Relaxed structures from a DFT study of NO adsorbed on hydroxylated bixbyite In2O3(111), with 3.4 bridging OH per nm²

They can include metastable forms and reference structures, such as a clean host or a free molecule. Learned potentials proposed many of the starting structures, and made any amorphous part.

A slab (H12In48NO79, net moment 1 μB), relaxed in r2SCAN+rVV10 with the first 49 atoms held:
140
Lattice="14.3236 0 0 -7.1618 12.4046 0 0 0 28" pbc="T T F"
H 4.276 0.312 5.001
H 11.913 3.546 5
H 5.291 8.563 5
H 0.086 6.326 5.257
H -1.729 9.163 5.256
H 1.632 9.319 5.257
O 4.125 0.157 5.938
O 12.12 3.493 5.937
O 5.232 8.755 5.94
O -0.043 6.332 6.211
O 1.694 9.202 6.211
O -1.659 9.272 6.21
O 3.449 5.996 6.622
O -3.696 6.417 6.621
O 0.241 12.394 6.621
O 8.838 3.029 6.812
O 5.363 3.233 6.812
O 7.277 6.14 6.812
O 10.528 0.131 6.859
O 2.008 3.218 6.858
O 8.942 9.053 6.859
In -1.904 5.331 7.169
In 3.492 8.091 7.17
In -1.595 11.385 7.169
In 3.666 1.933 7.328
In 7.031 1.986 7.265
In 10.812 2.209 7.328
In 9.084 5.096 7.264
In 5.364 5.319 7.264
In 7 8.26 7.328
In -0.003 8.269 7.389
In 1.7 5.216 7.525
In -3.497 8.32 7.525
In 1.79 11.269 7.525
In 0.347 2.245 7.673
In -5.394 10.978 7.673
In 5.04 11.583 7.672
O 1.87 0.644 7.817
O 12.826 1.298 7.816
O 6.782 10.46 7.818
O -0.257 4.351 8.133
O 3.517 10.007 8.134
O -3.268 10.448 8.133
O 5.279 0.783 8.196
O 11.002 4.181 8.196
O 5.197 7.437 8.195
O -1.653 7.294 8.305
O 1.667 7.327 8.305
O -0.021 10.185 8.306
O 7.3 2.257 9.343
O 8.7 5.207 9.345
O 5.438 4.954 9.365
O 10.55 1.852 9.536
O 7.435 8.19 9.544
O 3.489 2.357 9.563
O 1.951 4.882 9.718
O -3.898 8.283 9.683
O 1.962 11.65 9.692
O 0.288 2.021 9.847
O -5.558 11.13 9.852
O 5.264 11.64 9.855
In 2.052 0.869 10.155
In 5.415 1.278 10.203
In 12.538 1.342 10.163
In 10.507 4.042 10.209
In 5.55 7.061 10.215
In 6.887 10.178 10.161
In -0.001 4.136 10.302
In -3.572 10.335 10.3
In 3.577 10.336 10.304
In 7.151 4.131 10.396
In 1.752 6.956 10.419
In 8.927 6.991 10.427
In -2.052 7.396 10.442
In 0.262 10.497 10.442
In 8.759 1.199 10.466
In 3.817 4.219 10.527
O -0.296 6.249 10.776
O 1.893 9.043 10.787
O -1.602 9.526 10.781
O -3.268 12.38 10.946
O -1.926 3.386 10.968
O 5.191 9.023 10.957
O 6.88 0.055 11.138
O 10.853 5.929 11.129
O 3.716 6.428 11.16
O 5.594 3.017 11.434
O 8.885 3.333 11.395
O 6.923 6.002 11.475
O 12.645 0.935 12.314
O 1.637 0.988 12.298
O 7.189 10.475 12.314
O 9.082 7.535 12.418
O 9.152 0.836 12.471
O 0.32 3.961 12.474
O -3.874 10.192 12.489
O 3.634 10.651 12.501
O 3.48 4.13 12.636
O 1.395 7.083 12.815
O -1.866 7.623 12.826
O 0.356 10.223 12.806
In -0.369 6.023 12.953
In 2.112 9.159 12.969
In -1.762 9.694 12.956
In -1.68 3.035 13.116
In 5.373 9.398 13.105
In -3.703 12.303 13.094
In 7.156 12.403 13.2
In 3.233 6.133 13.284
In -3.61 6.347 13.321
In 0.192 12.379 13.328
In 7.521 6.405 13.423
In 10.855 0.166 13.477
In 1.891 2.929 13.467
In 5.231 2.922 13.499
In 9 2.934 13.454
In 8.765 9.337 13.467
O -1.983 5.027 13.794
O 3.776 8.109 13.785
O -1.79 11.63 13.768
O 7.102 2.07 13.937
O 9.041 5.05 13.899
O 3.595 1.766 14.072
O 10.91 2.25 14.07
O 6.936 8.309 14.059
O 5.832 5.083 14.193
O 0.027 1.954 14.401
O -5.502 11.414 14.408
O 5.483 11.442 14.41
O 2.051 4.853 14.694
O -4.177 8.084 14.702
O 1.965 11.818 14.686
H -0.128 1.969 15.352
H 5.558 11.326 15.363
H -5.407 11.548 15.358
N 5.68 4.972 15.514
H 2.157 4.891 15.649
H 1.903 11.971 15.634
H -4.24 7.979 15.655
O 5.193 3.912 15.819

A slab (H12In48NO79, net moment 1 μB), relaxed in r2SCAN+rVV10 with the first 49 atoms held:
140
Lattice="14.3236 0 0 -7.1618 12.4046 0 0 0 28" pbc="T T F"
H 4.276 0.312 5.001
H 11.913 3.546 5
H 5.291 8.563 5
H 0.086 6.326 5.257
H -1.729 9.163 5.256
H 1.632 9.319 5.257
O 4.125 0.157 5.938
O 12.12 3.493 5.937
O 5.232 8.755 5.94
O -0.043 6.332 6.211
O 1.694 9.202 6.211
O -1.659 9.272 6.21
O 3.449 5.996 6.622
O -3.696 6.417 6.621
O 0.241 12.394 6.621
O 8.838 3.029 6.812
O 5.363 3.233 6.812
O 7.277 6.14 6.812
O 10.528 0.131 6.859
O 2.008 3.218 6.858
O 8.942 9.053 6.859
In -1.904 5.331 7.169
In 3.492 8.091 7.17
In -1.595 11.385 7.169
In 3.666 1.933 7.328
In 7.031 1.986 7.265
In 10.812 2.209 7.328
In 9.084 5.096 7.264
In 5.364 5.319 7.264
In 7 8.26 7.328
In -0.003 8.269 7.389
In 1.7 5.216 7.525
In -3.497 8.32 7.525
In 1.79 11.269 7.525
In 0.347 2.245 7.673
In -5.394 10.978 7.673
In 5.04 11.583 7.672
O 1.87 0.644 7.817
O 12.826 1.298 7.816
O 6.782 10.46 7.818
O -0.257 4.351 8.133
O 3.517 10.007 8.134
O -3.268 10.448 8.133
O 5.279 0.783 8.196
O 11.002 4.181 8.196
O 5.197 7.437 8.195
O -1.653 7.294 8.305
O 1.667 7.327 8.305
O -0.021 10.185 8.306
O 7.312 2.25 9.326
O 5.445 4.947 9.329
O 8.713 5.21 9.325
O 10.55 1.842 9.524
O 3.478 2.343 9.525
O 7.447 8.217 9.524
O 1.941 4.883 9.689
O -3.906 8.282 9.693
O 1.96 11.644 9.689
O 0.291 2.02 9.848
O 5.261 11.647 9.847
O -5.558 11.135 9.85
In 2.055 0.871 10.166
In 5.414 1.283 10.205
In 12.536 1.345 10.167
In 10.5 4.044 10.202
In 5.559 7.072 10.205
In 6.884 10.185 10.163
In 0 4.138 10.312
In -3.575 10.331 10.321
In 3.571 10.337 10.313
In 7.157 4.135 10.366
In 8.757 1.198 10.457
In 3.816 4.217 10.462
In 1.783 6.928 10.454
In 8.902 6.987 10.456
In -2.058 7.397 10.46
In 0.263 10.489 10.458
O -0.292 6.25 10.771
O 1.888 9.027 10.777
O -1.604 9.536 10.79
O -1.934 3.384 10.946
O 5.192 9.039 10.947
O -3.268 12.383 10.944
O 6.882 0.053 11.121
O 10.835 5.925 11.119
O 3.76 6.428 11.132
O 5.596 3.041 11.376
O 8.885 3.332 11.375
O 6.994 6.035 11.373
O 12.648 0.939 12.312
O 1.651 0.979 12.313
O 7.178 10.486 12.308
O 9.135 0.851 12.458
O 0.266 3.946 12.489
O 3.325 4.076 12.463
O 9.027 7.488 12.461
O -3.876 10.198 12.512
O 3.607 10.665 12.491
O 1.484 6.982 12.808
O -1.885 7.609 12.782
O 0.371 10.209 12.818
In -0.354 6.033 12.951
In 2.107 9.089 12.956
In -1.758 9.687 12.989
In -1.691 3.049 13.108
In 5.356 9.414 13.108
In -3.67 12.356 13.106
In -0.001 0.002 13.212
In 7.333 0.021 13.318
In 3.495 6.055 13.326
In 10.653 6.325 13.301
In 8.966 2.956 13.447
In 7.279 6.286 13.444
In 8.737 9.305 13.441
In 10.834 0.177 13.464
In 1.893 2.938 13.466
In 5.234 3.168 13.45
O -1.773 11.661 13.735
O -2.007 5.047 13.773
O 3.783 8.142 13.776
O 7.058 2.135 13.892
O 8.959 5.054 13.892
O 5.467 5.239 13.891
O 3.671 1.848 14.047
O 10.892 2.268 14.041
O 6.913 8.301 14.038
O 0.028 1.941 14.404
O -5.506 11.401 14.407
O 5.465 11.46 14.402
O 2.176 4.787 14.701
O -4.153 8.075 14.749
O 1.931 11.915 14.703
H -0.112 1.951 15.356
H 5.526 11.334 15.355
H -5.433 11.514 15.36
N -2.201 9.186 15.515
H 2.374 4.746 15.64
H -4.455 7.799 15.622
H 1.87 12.132 15.638
O -2.57 9.992 16.247

A slab (H12In48NO79, net moment 1 μB), relaxed in r2SCAN+rVV10 with the first 49 atoms held:
140
Lattice="14.3236 0 0 -7.1618 12.4046 0 0 0 28" pbc="T T F"
H 4.276 0.312 5.001
H 11.913 3.546 5
H 5.291 8.563 5
H 0.086 6.326 5.257
H -1.729 9.163 5.256
H 1.632 9.319 5.257
O 4.125 0.157 5.938
O 12.12 3.493 5.937
O 5.232 8.755 5.94
O -0.043 6.332 6.211
O 1.694 9.202 6.211
O -1.659 9.272 6.21
O 3.449 5.996 6.622
O -3.696 6.417 6.621
O 0.241 12.394 6.621
O 8.838 3.029 6.812
O 5.363 3.233 6.812
O 7.277 6.14 6.812
O 10.528 0.131 6.859
O 2.008 3.218 6.858
O 8.942 9.053 6.859
In -1.904 5.331 7.169
In 3.492 8.091 7.17
In -1.595 11.385 7.169
In 3.666 1.933 7.328
In 7.031 1.986 7.265
In 10.812 2.209 7.328
In 9.084 5.096 7.264
In 5.364 5.319 7.264
In 7 8.26 7.328
In -0.003 8.269 7.389
In 1.7 5.216 7.525
In -3.497 8.32 7.525
In 1.79 11.269 7.525
In 0.347 2.245 7.673
In -5.394 10.978 7.673
In 5.04 11.583 7.672
O 1.87 0.644 7.817
O 12.826 1.298 7.816
O 6.782 10.46 7.818
O -0.257 4.351 8.133
O 3.517 10.007 8.134
O -3.268 10.448 8.133
O 5.279 0.783 8.196
O 11.002 4.181 8.196
O 5.197 7.437 8.195
O -1.653 7.294 8.305
O 1.667 7.327 8.305
O -0.021 10.185 8.306
O 7.303 2.255 9.34
O 8.704 5.214 9.346
O 5.444 4.957 9.361
O 10.553 1.851 9.536
O 7.436 8.19 9.548
O 3.489 2.355 9.558
O 1.948 4.883 9.714
O -3.902 8.283 9.687
O 1.961 11.65 9.694
O 0.29 2.02 9.85
O -5.556 11.133 9.852
O 5.262 11.641 9.854
In 2.054 0.87 10.159
In 5.418 1.271 10.198
In 12.538 1.342 10.164
In 10.509 4.044 10.209
In 5.556 7.062 10.219
In 6.887 10.18 10.161
In -0.002 4.136 10.303
In -3.574 10.335 10.303
In 3.576 10.335 10.304
In 7.16 4.137 10.39
In 1.753 6.955 10.42
In 8.923 6.991 10.444
In -2.054 7.396 10.442
In 0.262 10.496 10.444
In 8.761 1.2 10.466
In 3.816 4.222 10.508
O -0.296 6.25 10.776
O 1.891 9.041 10.789
O -1.603 9.528 10.783
O -1.925 3.386 10.968
O 5.189 9.025 10.954
O -3.266 12.383 10.956
O 6.881 0.054 11.142
O 10.854 5.929 11.131
O 3.719 6.425 11.157
O 5.599 3.02 11.405
O 8.887 3.325 11.387
O 6.919 5.997 11.49
O 12.649 0.935 12.314
O 1.652 0.994 12.311
O 7.192 10.485 12.306
O 9.067 7.513 12.44
O 9.148 0.838 12.476
O 0.32 3.962 12.476
O -3.876 10.191 12.492
O 3.629 10.649 12.505
O 3.477 4.115 12.611
O 1.402 7.07 12.817
O -1.869 7.622 12.826
O 0.356 10.218 12.813
In -0.372 6.024 12.951
In 2.112 9.148 12.97
In -1.765 9.693 12.958
In -1.679 3.036 13.117
In 5.372 9.402 13.1
In -3.701 12.306 13.107
In -0.002 0.001 13.201
In 3.247 6.119 13.284
In -3.615 6.342 13.326
In 0.191 12.377 13.333
In 5.229 2.917 13.445
In 10.856 0.165 13.479
In 1.892 2.932 13.47
In 9.004 2.931 13.451
In 7.497 6.378 13.467
In 8.759 9.329 13.464
O -1.981 5.026 13.795
O 3.78 8.1 13.783
O -1.791 11.63 13.773
O 7.087 2.08 13.935
O 9.055 5.031 13.882
O 6.926 8.321 14.04
O 3.613 1.786 14.099
O 10.913 2.245 14.071
O 5.766 4.99 14.232
O 0.03 1.955 14.404
O -5.496 11.417 14.408
O 5.484 11.447 14.409
O 2.073 4.84 14.694
O -4.174 8.088 14.708
O 1.96 11.829 14.693
H -0.128 1.968 15.354
H 5.557 11.325 15.362
H -5.409 11.544 15.36
H 2.192 4.878 15.648
N 5.925 5.042 15.578
H 1.898 11.985 15.64
H -4.268 7.967 15.657
O 6.771 5.821 15.901

A slab (H12In48NO79, net moment 1 μB), relaxed in r2SCAN+rVV10 with the first 49 atoms held:
140
Lattice="14.3236 0 0 -7.1618 12.4046 0 0 0 28" pbc="T T F"
H 4.276 0.312 5.001
H 11.913 3.546 5
H 5.291 8.563 5
H 0.086 6.326 5.257
H -1.729 9.163 5.256
H 1.632 9.319 5.257
O 4.125 0.157 5.938
O 12.12 3.493 5.937
O 5.232 8.755 5.94
O -0.043 6.332 6.211
O 1.694 9.202 6.211
O -1.659 9.272 6.21
O 3.449 5.996 6.622
O -3.696 6.417 6.621
O 0.241 12.394 6.621
O 8.838 3.029 6.812
O 5.363 3.233 6.812
O 7.277 6.14 6.812
O 10.528 0.131 6.859
O 2.008 3.218 6.858
O 8.942 9.053 6.859
In -1.904 5.331 7.169
In 3.492 8.091 7.17
In -1.595 11.385 7.169
In 3.666 1.933 7.328
In 7.031 1.986 7.265
In 10.812 2.209 7.328
In 9.084 5.096 7.264
In 5.364 5.319 7.264
In 7 8.26 7.328
In -0.003 8.269 7.389
In 1.7 5.216 7.525
In -3.497 8.32 7.525
In 1.79 11.269 7.525
In 0.347 2.245 7.673
In -5.394 10.978 7.673
In 5.04 11.583 7.672
O 1.87 0.644 7.817
O 12.826 1.298 7.816
O 6.782 10.46 7.818
O -0.257 4.351 8.133
O 3.517 10.007 8.134
O -3.268 10.448 8.133
O 5.279 0.783 8.196
O 11.002 4.181 8.196
O 5.197 7.437 8.195
O -1.653 7.294 8.305
O 1.667 7.327 8.305
O -0.021 10.185 8.306
O 7.323 2.235 9.326
O 5.45 4.95 9.331
O 8.734 5.239 9.345
O 10.559 1.853 9.536
O 3.483 2.339 9.526
O 7.44 8.202 9.556
O 1.943 4.887 9.697
O -3.917 8.278 9.726
O 1.96 11.652 9.685
O 0.289 2.028 9.856
O -5.557 11.134 9.868
O 5.272 11.646 9.859
In 6.893 10.183 10.15
In 2.058 0.875 10.16
In 5.428 1.276 10.202
In 12.54 1.355 10.167
In 10.499 4.072 10.214
In 5.56 7.068 10.206
In 0.002 4.144 10.315
In 7.168 4.12 10.331
In -3.552 10.341 10.293
In 3.565 10.346 10.285
In 1.793 6.929 10.442
In 0.278 10.489 10.445
In 8.771 1.2 10.46
In 3.82 4.207 10.457
In 8.885 7.005 10.534
In -2.059 7.388 10.46
O -0.288 6.263 10.807
O 1.903 9.023 10.782
O -1.583 9.515 10.778
O 5.192 9.054 10.945
O -3.252 12.383 10.944
O -1.94 3.411 10.967
O 6.887 0.042 11.145
O 3.769 6.424 11.14
O 10.783 5.977 11.211
O 5.612 3.033 11.372
O 8.885 3.338 11.382
O 6.984 5.996 11.387
O 12.674 0.928 12.312
O 1.67 0.963 12.312
O 7.197 10.396 12.378
O 9.151 0.849 12.465
O 0.284 3.949 12.501
O 3.34 4.054 12.461
O -3.821 10.199 12.473
O 3.565 10.706 12.471
O 8.803 7.477 12.627
O 0.402 10.209 12.822
O 1.532 6.991 12.854
O -1.858 7.625 12.86
In -1.708 9.692 12.945
In -0.317 6.036 12.984
In 2.134 9.075 12.954
In 5.298 9.567 13.045
In -1.668 3.058 13.122
In -3.63 12.36 13.099
In 0.025 0.002 13.209
In 3.524 6.035 13.315
In 0.187 12.402 13.337
In 9.006 2.882 13.443
In 5.237 3.111 13.442
In 7.355 5.983 13.44
In -3.64 6.337 13.385
In 10.85 0.195 13.484
In 1.904 2.932 13.475
In 8.876 9.368 13.478
O 3.91 8.159 13.735
O -1.969 5.054 13.811
O -1.765 11.608 13.79
O 7.071 2.108 13.899
O 9.078 4.953 13.927
O 5.477 5.176 13.905
O 3.676 1.828 14.066
O 10.936 2.253 14.067
O 0.055 1.924 14.414
O -5.448 11.413 14.407
O 5.467 11.466 14.39
O 2.216 4.787 14.706
O -4.195 8.06 14.74
O 6.952 8.872 14.708
O 1.953 11.919 14.717
N 6.872 7.608 15.103
H 5.552 11.237 15.323
H -0.09 1.933 15.366
H -5.389 11.524 15.363
H 2.429 4.744 15.643
H -3.735 8.266 15.558
H 1.888 12.125 15.654
O 6.422 7.41 16.183

A slab (H12In48NO79, net moment 1 μB), relaxed in r2SCAN+rVV10 with the first 49 atoms held:
140
Lattice="14.3236 0 0 -7.1618 12.4046 0 0 0 28" pbc="T T F"
H 4.276 0.312 5.001
H 11.913 3.546 5
H 5.291 8.563 5
H 0.086 6.326 5.257
H -1.729 9.163 5.256
H 1.632 9.319 5.257
O 4.125 0.157 5.938
O 12.12 3.493 5.937
O 5.232 8.755 5.94
O -0.043 6.332 6.211
O 1.694 9.202 6.211
O -1.659 9.272 6.21
O 3.449 5.996 6.622
O -3.696 6.417 6.621
O 0.241 12.394 6.621
O 8.838 3.029 6.812
O 5.363 3.233 6.812
O 7.277 6.14 6.812
O 10.528 0.131 6.859
O 2.008 3.218 6.858
O 8.942 9.053 6.859
In -1.904 5.331 7.169
In 3.492 8.091 7.17
In -1.595 11.385 7.169
In 3.666 1.933 7.328
In 7.031 1.986 7.265
In 10.812 2.209 7.328
In 9.084 5.096 7.264
In 5.364 5.319 7.264
In 7 8.26 7.328
In -0.003 8.269 7.389
In 1.7 5.216 7.525
In -3.497 8.32 7.525
In 1.79 11.269 7.525
In 0.347 2.245 7.673
In -5.394 10.978 7.673
In 5.04 11.583 7.672
O 1.87 0.644 7.817
O 12.826 1.298 7.816
O 6.782 10.46 7.818
O -0.257 4.351 8.133
O 3.517 10.007 8.134
O -3.268 10.448 8.133
O 5.279 0.783 8.196
O 11.002 4.181 8.196
O 5.197 7.437 8.195
O -1.653 7.294 8.305
O 1.667 7.327 8.305
O -0.021 10.185 8.306
O 7.311 2.25 9.326
O 5.443 4.946 9.328
O 8.714 5.21 9.325
O 10.551 1.843 9.524
O 3.477 2.341 9.527
O 7.446 8.217 9.523
O 1.938 4.883 9.691
O -3.907 8.281 9.692
O 1.963 11.647 9.688
O 0.291 2.021 9.848
O 5.263 11.647 9.847
O -5.557 11.135 9.851
In 2.055 0.87 10.169
In 5.412 1.281 10.206
In 12.536 1.345 10.168
In 10.499 4.045 10.203
In 5.557 7.071 10.205
In 6.886 10.184 10.166
In -0.002 4.14 10.315
In -3.577 10.329 10.322
In 3.575 10.337 10.312
In 7.156 4.134 10.365
In 8.757 1.2 10.457
In 3.814 4.216 10.463
In 1.781 6.928 10.456
In 8.899 6.986 10.455
In -2.062 7.395 10.459
In 0.271 10.492 10.452
O -0.298 6.253 10.778
O 1.894 9.026 10.773
O -1.598 9.53 10.775
O -1.935 3.385 10.946
O 5.193 9.038 10.947
O -3.268 12.378 10.948
O 6.88 0.053 11.121
O 10.836 5.926 11.123
O 3.758 6.426 11.133
O 5.595 3.04 11.376
O 8.884 3.333 11.375
O 6.991 6.034 11.372
O 12.648 0.94 12.312
O 1.65 0.976 12.314
O 7.181 10.484 12.31
O 9.135 0.852 12.459
O 0.263 3.95 12.492
O 3.321 4.074 12.463
O 9.023 7.489 12.456
O -3.864 10.186 12.517
O 3.611 10.666 12.49
O 1.479 6.986 12.808
O -1.896 7.624 12.809
O 0.383 10.22 12.794
In -0.359 6.039 12.958
In 2.111 9.091 12.954
In -1.732 9.701 12.959
In -1.693 3.052 13.108
In 5.357 9.413 13.109
In -3.671 12.345 13.113
In 14.321 0 13.214
In 7.333 0.022 13.32
In 3.491 6.053 13.328
In 10.642 6.327 13.308
In 8.964 2.954 13.447
In 5.23 3.165 13.45
In 7.272 6.285 13.442
In 10.835 0.178 13.463
In 1.89 2.934 13.466
In 8.74 9.299 13.452
O -1.772 11.648 13.744
O -2.013 5.051 13.771
O 3.782 8.141 13.774
O 7.054 2.133 13.89
O 8.95 5.051 13.891
O 5.462 5.237 13.889
O 3.671 1.843 14.045
O 10.891 2.27 14.04
O 6.907 8.297 14.037
O 0.027 1.94 14.404
O -5.503 11.398 14.403
O 5.464 11.46 14.403
O 2.174 4.786 14.699
O 1.931 11.911 14.697
O -4.236 8.037 14.789
H -0.109 1.95 15.357
H 5.527 11.337 15.356
H -5.412 11.492 15.357
O -1.644 9.037 15.488
H 2.362 4.752 15.641
H 9.681 7.728 15.606
H 1.869 12.096 15.639
N -2.652 9.296 16.001
